DFT results

r²SCAN predicts that K_Ga in alpha-Ga2O3 [R-3c, #167] (remark: this charge state isn't settled) has a Q_Bader(K), q = +3 of 0.81 e, a Q_Bader(K), q = +2 of 0.79 e and a Q_Bader(K), q = -2 of 0.77 e.